Calculated properties

When the acid–base equilibrium [Y(HO2)(H2O)6]²⁺ ⇌ H⁺ + [Y(HO2)(OH)(H2O)5]⁺ in aqueous medium (ligand, in any protonation state: peroxide) is calculated with ωB97M-V/SMD//B3LYP-D4 with 12 explicit outer waters (remark: this method missed its lab check; the method's mean absolute error on like measurements is 1.6 log units), the pKa at 25 °C is 5.3 and the standard Gibbs energy of reaction at 25 °C is 30.2 kJ/mol.
We ran DLPNO-CCSD(T)/CBS//B3LYP-D4 plus ωB97M-V/SMD solvation with no outer waters and a literature proton hydration energy on the acid dissociation equilibrium C4H7NO4 ⇌ H⁺ + C4H6NO4⁻ in aqueous solution (ligand, in any protonation state: L-aspartate) (remark: the same calculation in ωB97M-V/SMD missed its lab check; the method's mean absolute error on like measurements is 3.2 log units) and found that its pKa at 25 °C is 6.9.
We ran ωB97M-V/C-PCM//B3LYP-D4 with no outer waters and a literature proton hydration energy on the aqueous equilibrium [Sb(C3H2O4)(OH)(H2O)] + H2O ⇌ [Sb(C3H2O4)(OH)2(H2O)]⁻ + H⁺ (ligand, in any protonation state: malonate) (remark: the same calculation in ωB97M-V/SMD missed its lab check) and found that its pKa at 25 °C is 3.7.
We ran PBE0-D3(BJ)/SMD//B3LYP-D4 with no outer waters and a literature proton hydration energy on the dissociation of [TeO(HO2)(OH)4]⁻ into [TeO2(HO2)(OH)3]²⁻ and H⁺ in water (ligand, in any protonation state: peroxide) (remark: the same calculation in ωB97M-V/SMD missed its lab check; the method's mean absolute error on like measurements is 4.1 log units) and found that its pKa at 25 °C is 13.7.
We ran ωB97M-V/C-PCM//B3LYP-D4 with no outer waters and a literature proton hydration energy on the ionization of neutral Cu(NO3)(H2O)3 in water yielding the Cu(NO3)(OH)⁻ anion, H⁺ and 2 H2O (ligand, in any protonation state: nitrate) (remark: the same calculation in ωB97M-V/SMD missed its lab check) and found that its pKa at 25 °C is 6.8.
When the conversion of [SnCl2(H2O)2] to [SnCl2(OH)]⁻ in water by H⁺ dissociation coupled with H2O elimination is calculated with ωB97M-V/SMD//B3LYP-D4 with 12 explicit outer waters plus a DLPNO-CCSD(T) correction found without them (remark: the same calculation in ωB97M-V/SMD missed its lab check; the method's mean absolute error on like measurements is 1.9 log units), the pKa at 25 °C is 0.7.
When the dissociation equilibrium [Bi(H2O2)(OH)(H2O)4]²⁺ ⇄ H⁺ + [Bi(HO2)(OH)(H2O)3]⁺ + H2O in aqueous medium (ligand, in any protonation state: peroxide) is calculated with r2SCAN-D4/SMD//B3LYP-D4 with 12 explicit outer waters (remark: the same calculation in ωB97M-V/SMD missed its lab check; the method's mean absolute error on like measurements is 2.6 log units), the pKa at 25 °C is 0.6.
When the dissociation of [Sc(OH)2(H2O)4]⁺ into [Sc(OH)3(H2O)3] and H⁺ in aqueous solution is calculated with ωB97M-V/SMD//B3LYP-D4 with 12 explicit outer waters (remark: this method missed its lab check; the method's mean absolute error on like measurements is 1.6 log units), the pKa at 25 °C is 8.1 and the standard Gibbs energy of reaction at 25 °C is 46.1 kJ/mol.
When the acid–base equilibrium [Zn(C2H3N3)(H2O)5]²⁺ ⇌ H⁺ + [Zn(C2H2N3)(H2O)5]⁺ in aqueous medium (ligand, in any protonation state: 1,2,4-triazole) is calculated with r2SCAN-D4/SMD//B3LYP-D4 with no outer waters and a literature proton hydration energy (remark: the same calculation in ωB97M-V/SMD missed its lab check; the method's mean absolute error on like measurements is 4.0 log units), the pKa at 25 °C is 7.1.
When the reaction [Ti(C6H5O7)(OH)(H2O)2](aq) ⇌ [Ti(C6H5O7)(OH)2(H2O)]⁻(aq) + H⁺(aq) (ligand, in any protonation state: citrate) is calculated with PBE0-D3(BJ)/SMD//B3LYP-D4 with no outer waters and a literature proton hydration energy (remark: the same calculation in ωB97M-V/SMD missed its lab check; the method's mean absolute error on like measurements is 4.1 log units), the pKa at 25 °C is 1.3.
We ran ωB97M-V/C-PCM//B3LYP-D4 with no outer waters and a literature proton hydration energy on the aqueous equilibrium [Hf(H2O)8]⁴⁺ ⇌ [Hf(OH)(H2O)7]³⁺ + H⁺ (remark: the same calculation in ωB97M-V/SMD missed its lab check) and found that its pKa at 25 °C is -17.8.
We ran r2SCAN-D4/SMD//B3LYP-D4 with 12 explicit outer waters on the aqueous equilibrium [MnF(H2O)5]²⁺ ⇌ [MnF(OH)(H2O)4]⁺ + H⁺ (remark: the same calculation in ωB97M-V/SMD missed its lab check; the method's mean absolute error on like measurements is 2.6 log units) and found that its pKa at 25 °C is -2.8.